According to HSE06 + spin-orbit coupling, holes in Mg2ScO2(BO3) (space group Pbam) has a Seebeck coefficient at 300 K and a carrier concentration of 1e+18 cm⁻³ of 675 uV/K, a Seebeck coefficient at 300 K and a carrier concentration of 1e+19 cm⁻³ of 477 uV/K, a Seebeck coefficient at 300 K and a carrier concentration of 1e+20 cm⁻³ of 282 uV/K and a Seebeck coefficient at 300 K and a carrier concentration of 1e+21 cm⁻³ of 104 uV/K.
According to r²SCAN, Sm₂Be₂GeO₇ (space group P4̄2₁m, #113) (temp. 600 K) has a median heat-carrier MFP of 45 nm, a thermal-conductivity-weighted median phonon group velocity of 3.5 km/s and a τ_median of heat-conducting phonons of 9.7 ps.
At the HSE06 + spin-orbit coupling level, p-type carriers in KTaB₂O₆ (space group Pmn2₁, #31) shows a Seebeck coefficient at 300 K and a carrier concentration of 1e+18 cm⁻³ of 715 uV/K, a Seebeck coefficient at 300 K and a carrier concentration of 1e+19 cm⁻³ of 517 uV/K, a Seebeck coefficient at 300 K and a carrier concentration of 1e+20 cm⁻³ of 318 uV/K and a Seebeck coefficient at 300 K and a carrier concentration of 1e+21 cm⁻³ of 124 uV/K.
At the HSE06 + spin-orbit coupling level, p-type carriers in potassium sodium oxide KNaO (space group P4/nmm, #129) shows a Seebeck coefficient at 900 K and a carrier concentration of 1e+18 cm⁻³ of 916 uV/K, a Seebeck coefficient at 900 K and a carrier concentration of 1e+19 cm⁻³ of 718 uV/K, a Seebeck coefficient at 900 K and a carrier concentration of 1e+20 cm⁻³ of 520 uV/K and a Seebeck coefficient at 900 K and a carrier concentration of 1e+21 cm⁻³ of 326 uV/K.
According to r²SCAN, the magnesium zirconium nitride MgZrN₂ (space group R3̄m, #166) (temp. 300 K) has a 50% thermal conductivity accumulation frequency at 100 nm grain size of 158 cm⁻¹ and a 90% thermal conductivity accumulation frequency at 100 nm grain size of 367 cm⁻¹.
At the r²SCAN level, rippite (KNbSi₂O₇) (remark: without LO-TO splitting) shows a highest optical phonon frequency at Γ of 1221 cm⁻¹.
At the r²SCAN level, BiGaTeO₆ (space group P312, #149) shows a highest linear electro-optical (Pockels) coefficient of 1.96 pm/V, a maximum electro-optic figure of merit n³r of 19.7 pm/V and a largest electro-optic n³r normalised to the permittivity along the field of 0.91 pm/V.
According to r2SCAN+U and HSE06, the silver copper chromium oxide AgCuCr₂O₄ (space group P6̄m2, #187) (remark: signs depend on the cell's orientation) has a piezoelectric strain constant d22 of 0.0 pC/N.